According to PBEsol on rescaled r2SCAN geometries, a freestanding 0.45 nm (100) film of AlOs (space group Pm-3m) (conduction along [011] at 300 K, 3 layers of atoms, each face ending in aluminum) (remark: not checked against measurements; the relaxation wasn't fully converged) has a ballistic conductance per width (Fermi level shifted by -0.2 eV) of 3.28 G₀/nm, a ballistic conductance per width (Fermi level shifted by -0.1 eV) of 3.45 G₀/nm, a ballistic conductance per width (Fermi level shifted by +0.1 eV) of 3.13 G₀/nm and a ballistic conductance per width (Fermi level shifted by +0.2 eV) of 3.77 G₀/nm.

According to r²SCAN, Si on Ga's site with added H near the interface of Al2O3 on GaN(0001) (6.1 Å into the GaN from interface 1, the Ga face, (0001), of GaN against Al2O3) (remark: one site in one model; the passivant doesn't stay bonded at the defect; this method missed its lab check) has a N-H bond length (charge state +2) of 1.013 Å, a harmonic N-H stretch wavenumber (charge state +2) of 3514 cm-1, an anharmonic N-H stretch wavenumber (charge state +2) of 3369 cm-1, a harmonic N-D stretch wavenumber (charge state +2) of 2568 cm-1 and an anharmonic N-D stretch wavenumber (charge state +2) of 2489 cm-1.

According to RPBE, a single Co adatom at a close-packed step on the Ni(100) surface (remark: the same calculation in r2SCAN+rVV10 missed its lab check on barriers) has a hopping barrier on the upper terrace of 0.770 eV, a hopping barrier along the step's foot of 0.443 eV, a barrier for descending the step by a hop, from its upper edge of 0.997 eV, a Ehrlich-Schwoebel barrier by a hop (descent saddle less terrace saddle) of 0.282 eV, a barrier for descending the step by exchange, from its upper edge of 0.718 eV and a Ehrlich-Schwoebel barrier by exchange (descent saddle less terrace saddle) of 0.003 eV.

According to ωB97M-V/C-PCM//B3LYP-D4, the hydrolysis of the Si–H bond of the silicon cluster model SiH(SiH3)2-H in water (6 additional explicit water molecules, pure water, associative mechanism) (remark: this method missed its lab check; the change with temperature is unreliable) has a log10 of the Eyring rate per bond in s⁻¹ (80 °C, in pure water) of -6.4 and a log10 of the Eyring rate per bond in s⁻¹ (160 °C, in pure water) of -4.5.

At the r2SCAN ΔSCF on HSE06 geometries level, an added F atom (bonded to 2 Al at 1.76 to 1.98 Å with an angle of 113°; 4.2 Å into the amorphous Al2O3 from the interface) at an O vacancy with added 2 F (charge 0; 5.6 Å into the amorphous Al2O3 from the interface) in a stack of amorphous Al2O3 on amorphous InGaZnO4 (remark: atoms' shifts narrowly missed their lab check; one small model of the interface) shows a core-level F 1s binding energy (on a scale that puts the mean O 1s line of the amorphous Al2O3 at 531 eV, calibrated to one measured line of each element) of 685.98 eV.

According to r²SCAN, Zn-doped BAs (F-43m, 6.25% of B sites substituted, 2.3×10²¹ cm⁻³) (non-SOC calculation, ordered array of neutral impurities, host at its undoped r2SCAN lattice constants) (remark: the same calculation in HSE06 missed its lab check) has a calculated change in the band gap on doping (between the host-like band edges) of -0.232 eV.

At the RPBE level, P substituting for Cu at the coincidence interface of Al-terminated θ-CuAl2(001) with Ti(0001) (one solute per 1.08 nm² of interface, lattice-matched at 3:15 surface cells with a 15° twist, mismatch strain of 0.1% and -3.6% taken up by Ti) (remark: the same calculation in r2SCAN missed its lab check; an idealized interface, with no sites tried inside the Ti; the partner has distorted; the interface was relaxed in a higher electronic state; the conductor would break within itself first; the fracture surfaces are metastable) shows a Rice-Wang change in the work of separation per solute atom (negative if embrittling) (solute on the CuAl2 fracture surface) of 0.61 eV.

At the rev-vdW-DF2//r2SCAN+rVV10 level, the reaction OMe* → H2C=O* + H* (ligand's decomposition on a metal; following MeOH → OMe* + H) on Ir(111) clean surface (1.02 nm² slab cell) shows an activation barrier of 0.26 eV and a reverse barrier of 0.20 eV.